Calculated properties

clausthalite (PbSe), lead-site nickel, 1 in 16 by PBEsol+DMFT -> largest long-lived d-shell local moment in the paramagnetic state 0.904 Bohr magnetons, largest unscreened (instantaneous) d-shell local moment 1.042 Bohr magnetons
Ti3Se4 in P6_3/m, no. 176, titanium-site molybdenum, 1 in 12 by DFT-PBEsol (remark: doubtful: the average over energy may be far from the value at the Fermi level itself, and can even change the other way) -> DOS within ~0.4 eV of E_F 0.566 states/eV per atom
TaIr5 (0 1 0) surface in Cmmm, no. 65, 5.8 Å film by PET-OMat-S (machine-learned potential) -> γ_surf 2.48 J m⁻²
La6AgIn5, (010) film, about 8 Å thick ({110} on the underlying cubic axes), with Sn for the outermost In by WC -> E_vac − E_F 3.06 eV
Cr3Al4 (1 0 0) surface in I4/mmm, no. 139, 6.0 Å film by AM05 (remark: doubtful: the cells may be in different spin or electronic states, so their differences needn't come from the stated change) -> net magnetic moment μ 0.39 Bohr magnetons per atom
Be2Si2AsP3 in Pm by DFT (LDA) -> calculated E_g 0.00 eV
Rb2VBr6 in Fm-3m, no. 225 by PBEsol+DMFT -> largest long-lived d-shell local moment in the paramagnetic state 1.115 Bohr magnetons, largest unscreened (instantaneous) d-shell local moment 1.754 Bohr magnetons
HfNb2Pd15Si3 in Cmmm by DFT-r2SCAN -> crystal density 10.52 g/cm3, nearest-neighbor distance averaged over all atoms 2.546 angstrom, lattice parameter a 5.590 angstrom, length of lattice vector b 16.81 angstrom, lattice constant c 6.871 angstrom, average distance between Nb and its 12 nearest neighbours 2.796 angstrom